Computed values

With PBEsol on r²SCAN geometries, we obtain for F on O's site (2.0 Å into the amorphous HfO2 from the electrode's outer plane; nearest its centre are F at 0.0 Å, Hf at 2.1 Å and Hf at 2.1 Å) in a stack of amorphous HfO2 film with TiN(001) top and bottom electrodes (remark: atoms' shifts narrowly missed their lab check; one small model of the interface; the stack has a lower, rebuilt form) a defect-induced Hf 4f XPS binding energy shift in the initial-state approximation, averaged over 2 atoms located 2.1 Å from the center of the defect of 0.40 eV, a defect-induced initial-state Ti 2p core-level shift for one atom 2.2 Å from the defect center of -0.16 eV, a defect-induced initial-state O 1s core-level shift for one atom 2.6 Å from the defect center of 0.13 eV, a defect-induced initial-state O 1s core-level shift for one atom 2.7 Å from the defect center of 0.12 eV, a defect-induced initial-state N 1s core-level shift for one atom 2.8 Å from the defect center of 0.04 eV and a defect-induced initial-state N 1s binding-energy shift for one atom 2.9 Å from the defect center (lower-valued of 2 site types at that distance) of 0.03 eV.
With PBEsol on HSE06+D3(BJ) geometries, we obtain for an O dangling bond (backed by one Hf) with Cl in place of the O (charge 0; 1.2 Å into the amorphous HfO2 from the interface; nearest its centre are Cl at 0.0 Å, Hf at 2.4 Å and O at 3.0 Å) in a stack of amorphous HfO2 film on a monolayer of WSe2 (remark: atoms' shifts narrowly missed their lab check; one small model of the interface) a defect-induced initial-state Hf 4f core-level shift for one atom 2.4 Å from the defect center of 0.40 eV, a defect-induced initial-state O 1s binding-energy shift for one atom 3.0 Å from the defect center (lower-valued of 2 site types at that distance) of -0.21 eV, a defect-induced O 1s BE shift without final-state effects (one atom 3.0 Å from the defect center, higher signed value of the 2 site types there) of 0.09 eV, a defect-induced initial-state Se 3d core-level shift for one atom 3.2 Å from the defect center of -0.04 eV, a defect-induced initial-state O 1s core-level shift for one atom 3.2 Å from the defect center of -0.05 eV and a defect-induced initial-state Se 3d core-level shift for one atom 3.3 Å from the defect center of -0.01 eV.